Simulation summary

Co<sub>4</sub>RuGa (space group C2/m) by r2SCAN -> atomic volume 12.1 A^3/atom
Pd6Si (space group Cmcm) by r2SCAN (remark: −0.97 eV on another face) -> hydrogen adsorption energy minus oxygen adsorption energy with the r2SCAN meta-GGA functional -1.74 eV
ScZr<sub>2</sub>Sn (space group Cmcm) by r2SCAN -> density ρ 6.03 g/cc, energy relative to the most stable decomposition products 10 meV/atom, E<sub>coh</sub> per atom 5.13 eV atom⁻¹, Fermi-level density of states 0.43 per eV per atom
CuCd2InS4 (space group I-42m), (102) surface by r2SCAN -> specific surface energy 0.51 J/m2
ZrTiZnN (space group Cmcm) by r2SCAN -> ΔE<sub>f</sub> -1.05 eV atom⁻¹
AgNb2S4 (space group P3m1) by r2SCAN+rVV10 -> density ρ 5.32 g/cc, energy relative to the most stable decomposition products 12 meV/atom, E<sub>coh</sub> per atom 5.21 eV atom⁻¹, Fermi-level density of states 0.38 per eV per atom
Cs<sub>2</sub>Ag<sub>12</sub>Te<sub>7</sub> (space group P-3) by G0W0 with spin-orbit coupling -> calculated band-gap energy 0.91 eV
K2AuAsS4 (space group P21/m) by r2SCAN+rVV10 -> G 10 GPa, elastic modulus 25 GPa